transition state for the oxidative addition reaction RhCl3 + CH3CH2I → Rh(C2H5)Cl3I in the gas phase, S = 1 pathway by ωB97X-D3(BJ) → d(C–I) of the breaking bond 2.70 Å, Mayer bond index of the breaking C···I bond 0.39, incipient Rh–C bond distance 2.39 Å, Mayer bond order of the forming Rh-C bond 0.50, incipient Rh–I bond distance 2.54 Å, Mayer bond order of the forming Rh-I bond 0.86